Computed values

| Crystal | Symmetry | Case | Method | Remark | Maximum zone-center phonon frequency (no LO-TO splitting) [1/cm] |
|---|---|---|---|---|---|
| La3RuPb | Pm-3m | - | SOGGA | without LO-TO splitting | 130 |
| La2Zn5Sn3 | P-4m2 | - | hybrid DFT (HSE06) | without LO-TO splitting | 204 |
| Fe7Ir | P4/mmm | - | DFT (PBEsol) | without LO-TO splitting | 316 |
| ordered LaCoZn0.5Cd0.5 | P-3m1 | - | MACE-MPA-0 (machine-learned potential) | without LO-TO splitting | 213 |
| ordered Cs0.5Rb0.5AgS0.5Se0.5 | Amm2 | - | PET-MAD-S 1.6+D3(BJ) (machine-learned potential) | without LO-TO splitting | 332 |
| Ta6W5Al | Immm | - | DFT (PBEsol) | without LO-TO splitting | 306 |
| Li4CoN2 | Immm | - | DFT (PBEsol) | without LO-TO splitting | 790 |
| Zr2FeNi9 | P4/mmm | - | DFT (PBEsol) | without LO-TO splitting | 275 |
| MgLa2ZrO6 | R-3 | - | DFT (PBEsol) | without LO-TO splitting | 696 |
| BiSbOS2 | P4/nmm | - | MACE-MPA-0+D3(BJ) (machine-learned potential) | without LO-TO splitting | 511 |
| MgHf2C | R3m | - | DFT (PBEsol) | without LO-TO splitting | 611 |
| ordered Mg0.5Cd0.5Se0.5Te0.5 | R3m | biaxially strained by +2% in the (10-10) plane, cell otherwise fixed | DFT (PBEsol) | without LO-TO splitting | 229 |
| W4NbMo5 | P4/mmm | - | PET-OMat-S (machine-learned potential) | without LO-TO splitting | 263 |
| VMnFeSn | F-43m | - | MACE-MPA-0 (machine-learned potential) | without LO-TO splitting | 237 |
| NbRh2Fe | P4/mmm | - | SevenNet-0 (machine-learned potential) | without LO-TO splitting | 242 |
| RaBi2O6 | P-31m | - | PET-MAD-S 1.6 (machine-learned potential) | without LO-TO splitting | 554 |
| SrIrCo | Imma | - | DFT (PBEsol) | without LO-TO splitting | 204 |
| InGa3AsBi3 | Amm2 | - | DFT (PBEsol) | without LO-TO splitting | 214 |
| ordered Zr0.5Ti0.5NiGe2 | P4mm | - | SevenNet-l3i5 (machine-learned potential) | without LO-TO splitting | 278 |
| In3Ga4N3As4 | R3m | - | PET-OMat-S (machine-learned potential) | without LO-TO splitting | 576 |
| C2H2N6O4 | P21/c | at 4 GPa | r2SCAN+D3(BJ) | without LO-TO splitting | 3217 |
| WAg | Pm-3m | at 6 GPa | MACE-MPA-0 (machine-learned potential) | without LO-TO splitting | 164 |
| C32H30O8S2 | P-1 | at 0.5 GPa | rVV10 | without LO-TO splitting | 3136 |
| Sc6Zn7 | R-3m | - | DFT (PBEsol) | without LO-TO splitting | 241 |
| Ir2B3 | P63/mmc | - | MACE-MPA-0 (machine-learned potential) | doubtful: it relaxed to a cell whose proportions differ from the given one's by over 8%; without LO-TO splitting | 671 |
| gamma-zirconium monohydride | - | -0.8% (001) biaxial strain | PET-MAD-S 1.6 (machine-learned potential) | without LO-TO splitting | 1460 |
| InSbP2O8 | C2/m | - | SevenNet-0 (machine-learned potential) | without LO-TO splitting | 1153 |
| CdHgZn4O6 | P3m1 | - | MACE-MPA-0+D3(BJ) (machine-learned potential) | without LO-TO splitting | 559 |
| WIrNi2 | I4/mmm | - | PET-OMat-S (machine-learned potential) | without LO-TO splitting | 230 |
| La2CoRu2Ni | C2/m | - | MACE-MPA-0 (machine-learned potential) | without LO-TO splitting | 190 |
| Pt2MoTeSe5 | Cm | - | DFT (PBEsol) | without LO-TO splitting | 310 |
| Sn2Mn3S3Se2 | R3m | - | PET-OMat-S (machine-learned potential) | without LO-TO splitting | 297 |